{"formula": "baddeleyite (ZrO2)", "case": "complex formed by Sc incorporated on the Zr sublattice and a vacancy on the O sublattice, charge state 0, total spin 1/2, O site with CN = 3 (avg. O–Zr 2.09 Å), point group ≈ C1", "xc": "r2SCAN on HSE06 geometries", "net spin on all the O atoms [electrons]": 0.30, "net spin on all the Sc atoms [electrons]": 0.12, "net spin on all the Zr atoms [electrons]": 0.57}
{"formula": "zircon (ZrSiO4)", "case": "complex formed by a vacancy on the O sublattice and a vacancy on the Si sublattice, spin-1/2 center with charge -1 and roughly C1 symmetry", "xc": "r2SCAN on HSE06 geometries", "remark": "this charge is never the stable one", "net spin on all the O atoms [electrons]": 1.00, "net spin on all the Si atoms [electrons]": 0.01, "net spin on all the Zr atoms [electrons]": -0.01}
{"formula": "tetragonal SrTiO3", "sg": "I4/mcm", "case": "Tc on Ti's site, charge +1, spin 1, about C1 symmetry", "xc": "PBEsol on HSE06 geometries", "remark": "some of the distortion may be the host's own", "net spin on all the O atoms [electrons]": 0.57, "net spin on all the Sr atoms [electrons]": 0.02, "net spin on all the Tc atoms [electrons]": 1.20, "net spin on all the Ti atoms [electrons]": 0.21}
{"formula": "wurtzite ZnO", "case": "complex formed by S incorporated on the O sublattice and a vacancy on the Zn sublattice, spin-1/2 center with charge +1 and roughly C1 symmetry", "xc": "HSE06", "net spin on all the O atoms [electrons]": 0.45, "net spin on all the S atoms [electrons]": 0.47, "net spin on all the Zn atoms [electrons]": 0.08}
{"formula": "rutile TiO2", "sg": "P4_2/mnm", "case": "Tc incorporated on the Ti sublattice, charge 0, spin 3/2, about D2h symmetry", "xc": "PBEsol on HSE06 geometries", "net spin on all the O atoms [electrons]": 0.63, "net spin on all the Tc atoms [electrons]": 2.04, "net spin on all the Ti atoms [electrons]": 0.34}
{"formula": "bixbyite Y2O3", "case": "complex formed by Zr incorporated on the Y sublattice and an O interstitial, charge state 0, total spin 1/2, Y site with CN = 6 (avg. Y–O 2.28 Å), point group ≈ C1", "xc": "PBEsol on HSE06 geometries", "remark": "this charge is never the stable one", "net spin on all the O atoms [electrons]": 1.00, "net spin on all the Y atoms [electrons]": 0.01, "net spin on all the Zr atoms [electrons]": -0.01}